Within r²SCAN+rVV10, the reaction O-AlH2(NEtMe2)* + O3 → O-AlH(NEtMe2)(OOOH)* (oxidant's insertion; following O-H* + AlH3(NEtMe2) → O-AlH2(NEtMe2)* + H2; the grafted Al is bonded to one O of the surface) on α-cristobalite SiO2(101) with 4.9 single silanols per nm² (1.63 nm² cell) (remark: not checked against measurements) is found to have an adsorption energy of the reactant before it reacts (negative values mean binding) of -0.38 eV, an energy of reaction, from isolated reactants to product of -4.21 eV and an energy of reaction from isolated reactants to product, at the best site identified of -4.37 eV.
The reaction SiCl4(g) + H* → SiCl3* + HCl(g) (exchange with a surface group; the two bonds swap partners) at a surface Si atom on hydrogen-covered silicon (001) 2×1 surface (2.36 nm² simulation cell) was studied in rev-vdW-DF2//r²SCAN+rVV10 (remark: not checked against measurements), where its adsorption energy of the reactant before it reacts (negative values mean binding) equals -0.30 eV, its reaction energy from separated reactants to separated products equals 0.35 eV, its energy of the adsorbed products relative to the separated reactants, before desorption equals 0.18 eV and its ΔE_des of the gaseous product equals 0.18 eV.
Within r²SCAN+rVV10, the reaction Ti(NMe2)4 → Ti(NMe2)3* + NMe2* (dissociative adsorption) on bare Cu(100) (1.01 nm² cell) (remark: not checked against measurements) is found to have an adsorption energy of the reactant before it reacts (negative values mean binding) of -1.84 eV, an energy of reaction, from isolated reactants to product of -1.37 eV and an energy of reaction from isolated reactants to product, at the best site identified of -1.95 eV.
Within HSE06-D3(BJ)//r²SCAN+rVV10, the ligand transfer F* + Hacac → acac* + HF, which hands acac to a top Ca atom (originally bonded to 7 F) on CaF2(111) (in-plane supercell area: 1.52 nm2) (remark: not checked against measurements) is found to have a ΔE_ads before reaction (negative if bound) of -0.90 eV, a reaction energy from the separated reactants to the separated products of 0.43 eV, a ΔE from separated reactants to adsorbed products, prior to desorption of -0.25 eV and an energy change on desorption of the gaseous product of 0.68 eV.
Within r²SCAN+rVV10, the etch step (*N)3Si(NH2) + HCl(g) → (*N)2SiCl(NH2) + *NH (HCl breaking the Si-N back bond) on β-Si3N4(10-10) with 4.5 × 10¹⁴ NH2/cm² and 4.5 × 10¹⁴ NH/cm² (lateral cell size: 1.32 nm²) (remark: not checked against measurements; a proton is already shared or passed in the adsorbed state) is found to have a ΔE_ads prior to reaction (< 0 when bound) of -1.52 eV.
Within rev-vdW-DF2//r²SCAN+rVV10, the reaction SbH3(g) → SbH2* + H* (dissociative adsorption; SbH2 goes to the Ge atom and H to the Sn atom) at neighbouring atoms of two dimers in one row (bare Ge and bare Sn) on bare germanium (001) wafer surface, 2×1 reconstructed (2.56 nm² simulation cell) (remark: not checked against measurements) is found to have an adsorption energy of the reactant before it reacts (negative values mean binding) of -0.61 eV and an energy of reaction, from isolated reactants to product of -1.01 eV.
Within HSE06-D3(BJ)//r²SCAN+rVV10, the reaction O-Ta(NMe2)4* + H2O → O-Ta(NMe2)3(OH)* + HNMe2 (co-reactant's ligand exchange; following O-H* + Ta(NMe2)5 → O-Ta(NMe2)4* + HNMe2; the grafted Ta is bonded to one O of the surface) on hydroxylated hexagonal La2O3(0001) at a coverage of 10.0 OH per nm² (1.20 nm² simulation cell) (remark: not checked against measurements) is found to have an adsorption energy of the reactant before it reacts (negative values mean binding) of -0.81 eV, a reaction energy from separated reactants to separated products of -0.37 eV, a ΔE_rxn from the separated reactants to the separated products, at the most favourable site found of -1.11 eV, an energy of the adsorbed products relative to the separated reactants, before desorption of -0.97 eV and a ΔE_des of the gaseous product of 0.60 eV.
Within HSE06-D3(BJ)//r²SCAN+rVV10, the etch step SOCl2(g) → Cl (on 1 Hf) + SOCl (on 1 Hf and 1 O), with the surface's O-Hf formed, and Hf-O parted (SOCl2 breaking its S-Cl bond) on amorphous HfO2 at zero adsorbate coverage (in-plane supercell area: 1.19 nm2) (remark: not checked against measurements; one patch of a glass that a learned potential made) is found to have a ΔE_ads before reaction (negative if bound) of -1.46 eV and a reaction energy referenced to the separated reactants of -3.03 eV.
Within HSE06-D3(BJ)//r²SCAN+rVV10, the ligand transfer F* + SiHCl(CH3)2 → H* + SiFCl(CH3)2, which hands H to a top Hf atom (originally bonded to 6 F) on amorphous HfF4 (in-plane supercell area: 1.39 nm2) (remark: not checked against measurements; one site of one small amorphous model) is found to have a ΔE_ads before reaction (negative if bound) of -0.84 eV, a reaction energy from the separated reactants to the separated products of 0.86 eV, a ΔE from separated reactants to adsorbed products, prior to desorption of 0.11 eV and an energy change on desorption of the gaseous product of 0.75 eV.
The reaction O-AlMe2* + N2O → O-AlMe(OMe)* + N2 (oxidant's insertion; following O-H* + AlMe3 → O-AlMe2* + CH4; the grafted Al is bonded to one O and one OH of the surface) on hydroxylated (0001) surface of α-Al2O3 with a bridging OH density of 15.3 nm⁻² (1.37 nm² simulation cell) was studied in rev-vdW-DF2//r²SCAN+rVV10 (remark: not checked against measurements), where its adsorption energy of the reactant before it reacts (negative values mean binding) equals -0.30 eV, its reaction energy from separated reactants to separated products equals -3.03 eV, its ΔE_rxn from the separated reactants to the separated products, at the most favourable site found equals -3.31 eV, its energy of the adsorbed products relative to the separated reactants, before desorption equals -3.20 eV and its ΔE_des of the gaseous product equals 0.17 eV.
The etch step CF3I(g) → CF2 (on 1 Ga) + F (on 1 Ga) + I (on 1 P) (CF3I breaking its C-I bond) on bare (110) facet of GaP (in-plane supercell area: 1.25 nm2) was studied in RPBE//r²SCAN+rVV10 (remark: not checked against measurements), where its ΔE_ads before reaction (negative if bound) equals 0.04 eV and its reaction energy referenced to the separated reactants equals 0.46 eV.
The ligand transfer F* + BBr3 → Br* + BFBr2, which hands Br to a top Al atom (originally bonded to 4 F and 2 O) on amorphous AlOF (in-plane supercell area: 1.39 nm2) was studied in RPBE//r²SCAN+rVV10 (remark: not checked against measurements; one site of one small amorphous model; the starting site has a lower form), where its ΔE_ads before reaction (negative if bound) equals 0.69 eV, its reaction energy from the separated reactants to the separated products equals -0.13 eV and its ΔE from separated reactants to adsorbed products, prior to desorption equals 1.24 eV.
The reaction O-H* + SiH2Cl2 → O-SiH2Cl* + HCl (first ligand exchange) on hydroxylated ZnO(10-10) (wurtzite) with 3.0 terminal OH, 3.0 bridging OH and 3.0 H2O per square nanometre (1.34 nm² simulation cell) was studied in ωB97M-V//r²SCAN+rVV10 (remark: not checked against measurements), where its adsorption energy of the reactant before it reacts (negative values mean binding) equals -1.09 eV, its reaction energy from separated reactants to separated products equals -0.45 eV, its ΔE_rxn from the separated reactants to the separated products, at the most favourable site found equals -0.52 eV, its energy of the adsorbed products relative to the separated reactants, before desorption equals -0.71 eV and its ΔE_des of the gaseous product equals 0.26 eV.
Within HSE06-D3(BJ)//r²SCAN+rVV10, the etch step (*Ge)(*GeH)2GeH + HBr(g) → (*GeH)2GeHBr + *GeH (HBr breaking the Ge-Ge back bond) on H-terminated Ge(110) (one H per surface Ge atom) (lateral cell size: 1.36 nm²) (remark: not checked against measurements) is found to have a ΔE_ads prior to reaction (< 0 when bound) of -0.21 eV and a ΔE_rxn from isolated reactants to product of -0.22 eV.
Within rev-vdW-DF2//r²SCAN+rVV10, the reaction CBr4(g) → CBr3* + Br* (dissociative adsorption) at the two atoms of one dimer (bare As and bare As) on clean β2(2×4)-reconstructed GaAs(001) (at a top dimer, A_cell = 2.55 nm²) (remark: not checked against measurements; the adsorbed state is at another site) is found to have an adsorption energy of the reactant before it reacts (negative values mean binding) of -0.67 eV.
Within rev-vdW-DF2//r²SCAN+rVV10, the ligand transfer F* + B(CH3)3 → CH3* + BF(CH3)2, which hands CH3 to a top Al atom (originally bonded to 5 F) on alpha-AlF3(11-20) (in-plane supercell area: 1.39 nm2) (remark: not checked against measurements) is found to have a ΔE_ads before reaction (negative if bound) of -0.51 eV, a reaction energy from the separated reactants to the separated products of 0.18 eV, a ΔE from separated reactants to adsorbed products, prior to desorption of -0.35 eV and an energy change on desorption of the gaseous product of 0.53 eV.
Within RPBE//r²SCAN+rVV10, the reaction Zn(C2H5)2(g) → ZnC2H5* + C2H5* (dissociative adsorption) at two atoms of one trimer (bare As and bare As) on clean InAs(111)B-(2×2) surface (1.92 nm² simulation cell) (remark: not checked against measurements) is found to have an adsorption energy of the reactant before it reacts (negative values mean binding) of 0.50 eV and an energy of reaction, from isolated reactants to product of -0.09 eV.
Within r²SCAN+rVV10, the etch step XeF2(g) → F (on 1 C) + XeF (on 1 C) (XeF2 breaking its Xe-F bond) on clean C(100)-(2×1) diamond with symmetric dimers (lateral cell size: 1.01 nm²) (remark: not checked against measurements; r2SCAN+rVV10's magnetism here may be an artefact) is found to have a ΔE_ads prior to reaction (< 0 when bound) of -0.38 eV and a ΔE_rxn from isolated reactants to product of -2.84 eV.
Within HSE06-D3(BJ)//r²SCAN+rVV10, the etch step HBr(g) → Br (on 1 W) + H (on 1 O) (HBr splitting its H-Br bond, starting over W and O) on clean (001) facet of m-WO3 (in-plane supercell area: 1.08 nm2) (remark: not checked against measurements) is found to have a ΔE_ads before reaction (negative if bound) of -0.53 eV and a reaction energy referenced to the separated reactants of -0.45 eV.
The etch step (*NH)2(*O)Si(OH) + HF(g) → (*NH)2(*O)SiF + H2O(g) (HF replacing OH) on amorphous Si2N2O surface with 1.7 NH2/nm², 3.4 OH/nm² and 3.4 NH/nm² (reacting Si: initial d(Si-O) = 1.62, 1.66 Å, d(Si-N) = 1.70, 1.73 Å, 1.62 Å bond broken, 1.18 nm² supercell) was studied in r²SCAN+rVV10 (remark: not checked against measurements; one patch of a glass that a learned potential made; one site of one small amorphous model; the surface is metastable, as it has a lower form), where its ΔE_ads prior to reaction (< 0 when bound) equals -0.87 eV.
Within RPBE//r²SCAN+rVV10, the reaction N2H4(g) → N2H3* + H* (dissociative adsorption; N2H3 goes to the In atom and H to the N atom) at two bonded surface atoms (bare In and bare N) on clean InN(11-20) (1.40 nm² cell) (remark: not checked against measurements) is found to have an adsorption energy of the reactant before it reacts (negative values mean binding) of -1.05 eV, an energy of reaction, from isolated reactants to product of -0.56 eV and an energy of reaction from isolated reactants to product, at the best site identified of -1.19 eV.